First-principles data

[r2SCAN] orthorhombic SrCo2Ga5 (Immm), (100) facet, slab thickness = 4.0 Å: work function = 3.28 eV
[r2SCAN+SOC] cubic La6In2O (Fm-3m), neutral vacant indium site, 36-atom cell, chemical potentials of the pure elements: defect formation energy = 3.54 eV
[PBEsol] Al3In9P2Sb10 (Cm): energy of mixing from In6PSb5 and Al6PSb5 in the Pmm2 structure = 1.993 meV/atom
[HSE06] tetragonal Ti5Rh3 (P4/mmm), tantalum replacing titanium (site 1 of 3), 1-in-20 replacement: density of states within about 0.4 eV of the Fermi level = 0.508 states/eV per atom
[r2SCAN+D3(BJ)-ATM] Zr2Zn3 (P4/mbm): density of states within about 0.2 eV of the Fermi level = 0.320 states/eV per atom
[MS-B86bl] orthorhombic Zr3Pt2PdAlIn2 (Amm2): density of states within about 0.4 eV of the Fermi level = 0.385 states/eV per atom
[PBEsol+DMFT] cubic CrCo7 (Fm-3m), manganese replacing chromium, 1-in-4 replacement: largest lasting moment of a d shell in the paramagnet = 3.222 μB, largest instantaneous moment of a d shell = 3.467 μB
[HSE06] hexagonal BaRh2Sn (P6_3/mmc): density of states within about 0.2 eV of the Fermi level = 0.442 states/eV per atom
[r2SCAN+rVV10] rhombohedral Co3Cu4 (R3m), (11-20) facet, slab thickness = 5.0 Å: density of states within about 0.2 eV of the Fermi level = 0.518 states/eV per atom, spin polarisation near the Fermi level = -42.01 %, largest spin moment on one atom = 2.122 μB
[optB86b-vdW] tetragonal aluminum (Al) (I4/mmm), (110) facet, slab thickness = 16.0 Å (remark: doubtful): density of states within about 0.2 eV of the Fermi level = 0.416 states/eV per atom
[r2SCAN+rVV10+SOC] TiHf2TaSe8 (P2/m), Te substituting for Se (site 2 of 4), 1 in 16: density of states within about 0.4 eV of the Fermi level = 0.344 states/eV per atom
[PET-OMat-S (machine-learned potential)] tetragonal Sc5Pt4Zn (P4/mmm): lowest optical phonon at the zone centre (negative if imaginary) = 43.87 cm⁻¹